Within r2SCAN ΔSCF, an In atom (neighbours O at 2.04, 2.11, 2.21 and 2.36 Å; H at 1.82 Å; nearest metal Zn at 3.10 Å; 1.82 Å from the defect) at interstitial H (charge -1; as H on metal; nearest metals In at 1.8 Å, In at 2.1 Å, In at 2.7 Å, Zn at 3.1 Å and Zn at 3.4 Å) in amorphous ternary oxide containing indium and zinc in a mole ratio of 2 to 1 (remark: not checked against measurements; a learned potential made the glass; usually not the lowest form at this charge; without the cell's charged background, about 0.2 eV higher per unit of positive charge) is found to have an In 3d binding energy relative to the average for indium in the defect-free film of 0.23 eV.
An In atom (with a share of the trapped electrons; neighbours O at 2.15, 2.29 and 2.39 Å; nearest metal Zn at 2.67 Å; 1.36 Å from the defect) at an O vacancy (charge 0; the missing O was bonded to 1 In, 1 Ga and 1 Zn; nearest metals In at 1.4 Å, Zn at 1.9 Å, Zn at 2.7 Å, Ga at 3.1 Å and In at 3.4 Å) in amorphous In-Ga-Zn-O (In:Ga:Zn = 4:2:3) was studied in HSE06 ΔSCF on r2SCAN geometries (remark: not checked against measurements; a learned potential made the glass), where its In 3d binding energy relative to the average for indium in the defect-free film equals -0.30 eV.
Within LAK ΔSCF on r2SCAN geometries, a metal with a share of the trapped electrons at an O vacancy holding one H (charge -1; with two electrons trapped on metals) in amorphous In-Ga-Zn-O (In:Ga:Zn = 4:1:1) (remark: not checked against measurements; a learned potential made the glass; without the cell's charged background, about 0.2 eV higher per unit of positive charge; most sites may ionize in a larger cell; some sites aren't minima in HSE06; some sites include a lasting rearrangement of the glass; most sites are probably less stable than at charge +1) is found to have an In 3d XPS binding-energy shift from the element's average in the defect-free film (mean over 13 In-occupied sites) of -0.33 eV, a lower end of the range of In 3d binding-energy shifts ΔEb at 13 In sites (zero at the In mean of the film without defects) of -0.82 eV, an In 3d chemical shift with respect to the average In 3d binding energy in the defect-free film, highest of 13 sites where that atom is indium of 0.08 eV, a ΔEB(In 3d) relative to the In average in the defect-free film (mean of the 3 sites coordinated to 3 O) of -0.23 eV, a ΔEB(In 3d) relative to the In average in the defect-free film (mean of the 6 sites coordinated to 4 O) of -0.43 eV and a ΔEB(In 3d) relative to the In average in the defect-free film (mean of the 3 sites coordinated to 5 O) of -0.20 eV.
Within r2SCAN ΔSCF, an In atom (neighbours O at 2.09, 2.15, 2.21, 2.30 and 2.49 Å; H at 1.75 Å; nearest metal In at 3.12 Å; 1.75 Å from the defect) at interstitial H (charge -1; as H on metal; nearest metals In at 1.8 Å, In at 2.3 Å, In at 2.5 Å, In at 2.5 Å and In at 3.2 Å) in amorphous-phase In2O3 (remark: not checked against measurements; a learned potential made the glass; usually not the lowest form at this charge; without the cell's charged background, about 0.2 eV higher per unit of positive charge) is found to have an In 3d binding energy relative to the average for indium in the defect-free film of -0.24 eV.
An In atom (with a share of the trapped electrons; neighbours O at 2.09 and 2.35 Å; nearest metal Zn at 2.77 Å; 1.39 Å from the defect) at an O vacancy (charge 0; the missing O was bonded to 2 In and 2 Zn; nearest metals In at 1.4 Å, Zn at 1.8 Å, In at 2.4 Å, Zn at 2.8 Å and In at 3.8 Å) in amorphous-phase InGaZnO4 was studied in r2SCAN ΔSCF (remark: not checked against measurements; a learned potential made the glass), where its In 3d binding energy relative to the average for indium in the defect-free film equals -0.19 eV.
An In atom (with a share of the trapped electrons; neighbours O at 2.10, 2.14 and 2.19 Å; nearest metal Ga at 2.64 Å; 2.02 Å from the defect) at an O vacancy (charge 0; the missing O was bonded to 1 In and 2 Ga; nearest metals Ga at 2.0 Å, In at 2.0 Å, Ga at 2.7 Å, Ga at 3.2 Å and In at 3.5 Å) in amorphous ternary oxide containing indium and gallium in a mole ratio of 3 to 1 was studied in HSE06 ΔSCF on r2SCAN geometries (remark: not checked against measurements; a learned potential made the glass), where its In 3d binding energy relative to the average for indium in the defect-free film equals -0.59 eV.
An In atom (neighbours O at 2.02, 2.07, 2.17, 2.22, 2.35 and 2.49 Å; nearest metal In at 3.09 Å; 2.64 Å from the defect) at interstitial H (charge +1; as a hydroxyl; nearest metals Ga at 2.4 Å, In at 2.6 Å, In at 2.9 Å, In at 2.9 Å and In at 3.1 Å) in amorphous In-Ga-Zn-O (In:Ga:Zn = 3:2:1) was studied in HSE06 ΔSCF on r2SCAN geometries (remark: not checked against measurements; a learned potential made the glass; includes a lasting rearrangement of the glass; without the cell's charged background, about 0.2 eV higher per unit of positive charge), where its In 3d binding energy relative to the average for indium in the defect-free film equals 0.29 eV.
Within r2SCAN ΔSCF, an In atom (neighbours O at 2.11, 2.18, 2.18, 2.27 and 2.38 Å; H at 1.76 Å; nearest metal Zn at 2.98 Å; 1.76 Å from the defect) at interstitial H (charge -1; as H on metal; nearest metals In at 1.8 Å, Ga at 2.0 Å, Ga at 2.6 Å, Zn at 2.8 Å and In at 3.4 Å) in amorphous In-Ga-Zn-O (In:Ga:Zn = 5:1:3) (remark: not checked against measurements; a learned potential made the glass; usually not the lowest form at this charge; without the cell's charged background, about 0.2 eV higher per unit of positive charge) is found to have an In 3d binding energy relative to the average for indium in the defect-free film of -0.32 eV.
An In atom (with a share of the trapped electrons; neighbours O at 2.14, 2.20 and 2.23 Å; nearest metal Ga at 2.60 Å; 2.33 Å from the defect) at an O vacancy holding one H (charge -1; as H on metal; the missing O was bonded to 1 In, 1 Ga and 1 Zn; nearest metals Zn at 1.8 Å, In at 2.3 Å, Ga at 2.8 Å, Zn at 3.2 Å and Ga at 3.5 Å) in amorphous In-Ga-Zn-O (In:Ga:Zn = 1:3:2) was studied in HSE06 ΔSCF on r2SCAN geometries (remark: not checked against measurements; a learned potential made the glass; metals trap two of the electrons, and in HSE06 such forms are almost never as stable as charge +1; includes a lasting rearrangement of the glass; without the cell's charged background, about 0.2 eV higher per unit of positive charge), where its In 3d binding energy relative to the average for indium in the defect-free film equals -0.20 eV.
Within HSE06 ΔSCF on r2SCAN geometries, an In atom (with a share of the trapped electrons; neighbours O at 2.12, 2.18, 2.31 and 2.33 Å; nearest metal In at 3.03 Å; 3.92 Å from the defect) at interstitial H (charge -1; as a hydroxyl; nearest metals In at 2.6 Å, In at 2.6 Å, In at 2.8 Å, In at 2.9 Å and In at 3.0 Å) in amorphous In-Ga-Zn oxide (In:Ga:Zn = 10:1:1) (remark: not checked against measurements; a learned potential made the glass; it may ionize in a larger cell; metals trap two of the electrons, and in HSE06 such forms are almost never as stable as charge +1; includes a lasting rearrangement of the glass; without the cell's charged background, about 0.2 eV higher per unit of positive charge) is found to have an In 3d binding energy relative to the average for indium in the defect-free film of -0.33 eV.
Within HSE06 ΔSCF on r2SCAN geometries, an In atom (with a share of the trapped electrons; neighbours O at 2.22, 2.30, 2.31 and 2.42 Å; nearest metal Ga at 2.57 Å; 2.07 Å from the defect) at an O vacancy holding one H (charge -1; as H on metal; the missing O was bonded to 2 In, 1 Ga and 1 Zn; nearest metals Ga at 1.9 Å, Zn at 1.9 Å, In at 2.1 Å, In at 2.3 Å and In at 3.7 Å) in amorphous In-Ga-Zn-O (In:Ga:Zn = 3:1:2) (remark: not checked against measurements; a learned potential made the glass; metals trap two of the electrons, and in HSE06 such forms are almost never as stable as charge +1; without the cell's charged background, about 0.2 eV higher per unit of positive charge) is found to have an In 3d binding energy relative to the average for indium in the defect-free film of 0.11 eV.
An In atom (neighbours O at 2.04, 2.14, 2.15, 2.18 and 2.19 Å; nearest metal Zn at 3.13 Å) in amorphous In-Ga-Zn-O (In:Ga:Zn = 1:1:4) (defect-free, quenched sample 3) was studied in HSE06 ΔSCF on r2SCAN geometries (remark: not checked against measurements; a learned potential made the glass), where its In 3d binding energy relative to the average for indium in the defect-free film equals -0.23 eV.
An In atom (neighbours O at 2.10, 2.15, 2.19, 2.30, 2.36 and 2.38 Å; nearest metal Zn at 3.07 Å; 2.57 Å from the defect) at interstitial H (charge +1; as a hydroxyl; nearest metals Zn at 2.5 Å, In at 2.6 Å, In at 2.7 Å, In at 3.1 Å and Ga at 3.2 Å) in amorphous In-Ga-Zn oxide (In:Ga:Zn = 5:1:6) was studied in LAK ΔSCF on r2SCAN geometries (remark: not checked against measurements; a learned potential made the glass; without the cell's charged background, about 0.2 eV higher per unit of positive charge), where its In 3d binding energy relative to the average for indium in the defect-free film equals 0.43 eV.
An In atom (with a share of the trapped electrons; neighbours O at 2.11, 2.16, 2.24, 2.25 and 2.28 Å; nearest metal In at 2.91 Å; 2.39 Å from the defect) at an O vacancy holding one H (charge -1; as H on metal; the missing O was bonded to 3 In and 1 Ga; nearest metals In at 2.0 Å, Ga at 2.1 Å, In at 2.2 Å, In at 2.4 Å and Ga at 3.2 Å) in amorphous ternary oxide containing indium and gallium in a mole ratio of 1 to 1 was studied in LAK ΔSCF on r2SCAN geometries (remark: not checked against measurements; a learned potential made the glass; it may ionize in a larger cell; metals trap two of the electrons, and in HSE06 such forms are almost never as stable as charge +1; without the cell's charged background, about 0.2 eV higher per unit of positive charge), where its In 3d binding energy relative to the average for indium in the defect-free film equals -0.60 eV.
An In atom (with a share of the trapped electrons; neighbours O at 2.04, 2.15, 2.28 and 2.29 Å; nearest metal In at 2.78 Å; 2.05 Å from the defect) at an O vacancy holding one H (charge -1; as H on metal; the missing O was bonded to 3 In and 1 Zn; nearest metals In at 2.0 Å, In at 2.1 Å, Zn at 2.3 Å, In at 2.5 Å and Zn at 3.3 Å) in amorphous In-Ga-Zn oxide (In:Ga:Zn = 2:1:1) was studied in r2SCAN ΔSCF (remark: not checked against measurements; a learned potential made the glass; it may ionize in a larger cell; metals trap two of the electrons, and in HSE06 such forms are almost never as stable as charge +1; includes a lasting rearrangement of the glass; without the cell's charged background, about 0.2 eV higher per unit of positive charge), where its In 3d binding energy relative to the average for indium in the defect-free film equals -0.39 eV.
Within HSE06 ΔSCF on r2SCAN geometries, an In atom (with a share of the trapped electrons; neighbours O at 2.12, 2.13, 2.16 and 2.26 Å; nearest metal Zn at 3.07 Å; 1.88 Å from the defect) at an O vacancy (charge 0; the missing O was bonded to 3 In; nearest metals In at 1.8 Å, In at 1.9 Å, In at 2.5 Å, In at 3.2 Å and Zn at 3.5 Å) in amorphous In-Ga-Zn-O (In:Ga:Zn = 2:1:2) (remark: not checked against measurements; a learned potential made the glass) is found to have an In 3d binding energy relative to the average for indium in the defect-free film of -0.05 eV.
An In atom (with a share of the trapped electrons; neighbours O at 2.17, 2.19, 2.28, 2.28 and 2.41 Å; nearest metal Zn at 2.83 Å; 2.04 Å from the defect) at an O vacancy (charge 0; the missing O was bonded to 2 In and 3 Zn; nearest metals Zn at 2.0 Å, In at 2.0 Å, Zn at 2.1 Å, In at 2.2 Å and Zn at 2.5 Å) in amorphous ternary oxide containing indium and zinc in a mole ratio of 1 to 2 was studied in LAK ΔSCF on r2SCAN geometries (remark: not checked against measurements; a learned potential made the glass; it may ionize in a larger cell), where its In 3d binding energy relative to the average for indium in the defect-free film equals -0.65 eV.
Within HSE06 ΔSCF on r2SCAN geometries, an In atom (neighbours O at 2.06, 2.17, 2.20 and 2.44 Å; H at 1.75 Å; nearest metal Zn at 3.07 Å; 1.75 Å from the defect) at an O vacancy holding two H (charge 0; as two H on metals; the missing O was bonded to 1 In and 3 Zn; nearest metals Zn at 1.9 Å, Zn at 2.1 Å, In at 2.1 Å, Zn at 2.8 Å and Zn at 3.3 Å) in amorphous In-Ga-Zn oxide (In:Ga:Zn = 3:1:1) (remark: not checked against measurements; a learned potential made the glass) is found to have an In 3d binding energy relative to the average for indium in the defect-free film of 0.25 eV.
A metal with a share of the trapped electrons at an O vacancy holding one H (charge -1; with two electrons trapped on metals) in amorphous ternary oxide containing indium and zinc in a mole ratio of 1 to 1 was studied in HSE06 ΔSCF on r2SCAN geometries (remark: not checked against measurements; a learned potential made the glass; without the cell's charged background, about 0.2 eV higher per unit of positive charge; most sites may ionize in a larger cell; some sites aren't minima in HSE06; most sites are probably less stable than at charge +1), where its In 3d XPS binding-energy shift from the element's average in the defect-free film (mean over 8 In-occupied sites) equals -0.37 eV, its lower end of the range of In 3d binding-energy shifts ΔEb at 8 In sites (zero at the In mean of the film without defects) equals -0.70 eV and its In 3d chemical shift with respect to the average In 3d binding energy in the defect-free film, highest of 8 sites where that atom is indium equals -0.03 eV.
Within r2SCAN ΔSCF, an In atom (with a share of the trapped electrons; neighbours O at 2.07, 2.14, 2.16 and 2.21 Å; nearest metal Ga at 2.68 Å; 2.1 Å from the defect) at an O vacancy holding one H (charge -1; as H on metal; the missing O was bonded to 1 In and 2 Ga; nearest metals Ga at 1.8 Å, Ga at 1.8 Å, In at 2.1 Å, Ga at 3.6 Å and Ga at 3.6 Å) in amorphous In-Ga-Zn-O (In:Ga:Zn = 2:3:1) (remark: not checked against measurements; a learned potential made the glass; it may ionize in a larger cell; metals trap two of the electrons, and in HSE06 such forms are almost never as stable as charge +1; without the cell's charged background, about 0.2 eV higher per unit of positive charge) is found to have an In 3d binding energy relative to the average for indium in the defect-free film of -0.58 eV.
An In atom (bonded to 6 O at 2.16 to 2.36 Å; 7.0 Å into the amorphous In2O3 from the interface) in a stack of amorphous In2O3 with an amorphous HfO2 overlayer was studied in HSE06 ΔSCF (remark: atoms' shifts narrowly missed their lab check; one small model of the interface), where its ΔBE(In 3d) vs. the amorphous In2O3 interior mean equals 0.21 eV.
An In atom (neighbours O at 2.03, 2.05, 2.13, 2.42, 2.47 and 2.49 Å; nearest metal Zn at 3.19 Å) in amorphous In-Ga-Zn-O (In:Ga:Zn = 1:3:6) (defect-free, quenched sample 4) was studied in LAK ΔSCF on r2SCAN geometries (remark: not checked against measurements; a learned potential made the glass), where its In 3d binding energy relative to the average for indium in the defect-free film equals 0.23 eV.
Within HSE06 ΔSCF, an In atom (bonded to 5 O at 2.19 to 2.35 Å and 1 Ga at 2.96 Å; 1.9 Å from the defect's centre; 4.7 Å into the amorphous InGaZnO4 from the interface) at an O vacancy (charge 0; 6.5 Å into the amorphous InGaZnO4 from the interface) in a stack of amorphous HfO2 on amorphous InGaZnO4 (remark: atoms' shifts narrowly missed their lab check; one small model of the interface) is found to have an In 3d core-level shift (CLS) referenced to the same atom in the defect-free cell of 0.05 eV.
A metal with a share of the trapped electrons at interstitial H (charge -1; with two electrons trapped on metals) in amorphous ternary oxide containing indium and gallium in a mole ratio of 1 to 2 was studied in HSE06 ΔSCF on r2SCAN geometries (remark: not checked against measurements; a learned potential made the glass; without the cell's charged background, about 0.2 eV higher per unit of positive charge; some sites may ionize in a larger cell; most sites include a lasting rearrangement of the glass; most sites are probably less stable than at charge +1), where its In 3d XPS binding-energy shift from the element's average in the defect-free film (mean over 12 In-occupied sites) equals -0.46 eV, its lower end of the range of In 3d binding-energy shifts ΔEb at 12 In sites (zero at the In mean of the film without defects) equals -1.07 eV, its In 3d chemical shift with respect to the average In 3d binding energy in the defect-free film, highest of 12 sites where that atom is indium equals 0.29 eV, its ΔEB(In 3d) relative to the In average in the defect-free film (mean of the 3 sites coordinated to 3 O) equals -0.20 eV, its ΔEB(In 3d) relative to the In average in the defect-free film (mean of the 5 sites coordinated to 4 O) equals -0.54 eV and its ΔEB(In 3d) relative to the In average in the defect-free film (mean of the 3 sites coordinated to 5 O) equals -0.59 eV.